Simulation summary

As2 Fe3 Ti2 in R3m by TASK → theoretical largest spacing between adjacent energy levels near the Fermi level 0.973 eV, theoretical HOMO-LUMO gap 0.973 eV
La2 Sb2 Y1 in P4/mbm, neutral antimony vacancy, pure-element reservoirs, 30-atom supercell by OFR2 (remark: doubtful: it includes the strain energy of another functional's geometry) → E_f 4.0 eV
Sb2 Se2 Te1 in R3m, sulfur substitutional on tellurium, site fraction 1/7 by HSE06+D3(BJ) → substitutional energy -0.1 eV
Fe3 Pt2, thin (001)-oriented layer, slab thickness ca. 9 Å, Miller indices {100} in the underlying cubic lattice, Co substitution at the outermost Fe positions by PBEsol+DMFT → long-time d-shell moment in the paramagnet (maximum over sites) 2.607 μB, largest instantaneous d-electron local moment 2.836 μB
Ni1 O5 Ti2 in Cmcm, (001) facet, 4.9 Å thick by PBEsol+DMFT → long-time d-shell moment in the paramagnet (maximum over sites) 1.874 μB, largest instantaneous d-electron local moment 1.915 μB
Hf1 Se8 Ti1 V2, neutral hafnium antisite on the vanadium site in a sheet, pure-element reservoirs, 36-atom supercell by PET-OMat-S (machine-learned potential) → E_f -1.9 eV
CdZn7S7Se in Pm, neutral Cd interstitial, 32-atom cell by r2SCAN0 (remark: doubtful) → theoretical largest spacing between adjacent energy levels near the Fermi level 1.607 eV
Rb2PdH4 in I4/mmm by HSE06 → B0 14 GPa